First-principles data

## Ti2AlC MAX phase [P63/mmc]
SCAN results
electronic density of states near the Fermi level (within about 0.4 eV): 0.365 states/eV per atom